Simulation summary

Calculations on KBi5S8 (space group C2/m) with hybrid DFT (HSE06) yield a calculated electronic band gap of 1.47 eV.
Measurements on Ag2ZnSiS4 (Pc) find a band gap of 3.28 eV (monoclinic, direct). Calculations on Ag₂ZnSiS₄ (space group Pc) with hybrid DFT (HSE06) yield a calculated electronic band gap of 2.96 eV.
Calculations on LiH₃As₂O₇ (space group P-1) with hybrid DFT (HSE06) yield a calculated electronic band gap of 5.67 eV.
With DFT (r2SCAN), we obtain for Fe₂Cd (space group Fd-3m) a calculated electronic band gap of 0.00 eV.
When SrTiO3 (Pm-3m) is measured, the band gap is 3.2 eV (cubic perovskite). Calculations on cubic strontium titanate (space group Pm-3m) with DFT (r2SCAN) yield a calculated electronic band gap of 2.25 eV.
Calculations on Ca3AsN (space group Pnma) with r2SCAN+rVV10 yield a calculated electronic band gap of 1.21 eV.
Calculations on Nd₂NiO₄ (space group Cmce) with r2SCAN+U (remark: 4f levels left out) yield a calculated electronic band gap of 2.75 eV.
With r2SCAN+rVV10, we obtain for Cu₂SiTe₃ (space group Cc) a calculated electronic band gap of 0.40 eV.
With hybrid DFT (HSE06), we obtain for ordered Mg₀.₅Hg₀.₅Se₀.₅S₀.₅ (space group R3m) a calculated electronic band gap of 1.24 eV.
With evGW0, we obtain for Ba4Bi2O9 (space group P-1) a calculated electronic band gap of 2.77 eV.
Calculations on scheelite-type KTcO4 (space group I41/a) with hybrid DFT (HSE06) yield a calculated electronic band gap of 4.77 eV.
With hybrid DFT (HSE06), we obtain for Li₂BeI₄ (space group I-42m) a calculated electronic band gap of 5.31 eV.
Calculations on spinel ZnIn2O4 (space group Fd-3m) with evGW0 yield a calculated electronic band gap of 3.50 eV.
With DFT (r2SCAN), we obtain for BaPtH4 (space group Immm) a calculated electronic band gap of 2.45 eV.
Calculations on calcium nitride hydride (Ca₂NH) (space group R-3m) with hybrid DFT (HSE06) yield a calculated electronic band gap of 2.94 eV.
Calculations on InSbSe₂ (space group R-3m) with hybrid DFT (HSE06) yield a calculated electronic band gap of 0.00 eV.